## Ga4P3As [Pmm2], Sn-for-Ga substitution (SnGa) (next to 4 P), dopant: Sn, 12.5%
revPBE results
calculated largest gap near E_F: 0.530 eV
calculated highest occupied to lowest unoccupied eigenvalue gap: 0.000 eV
experiment: GaP0.75As0.25 (alloy, F-43m): band gap 2.12 eV (300 K, indirect, single-crystal epitaxial film, optical measurement)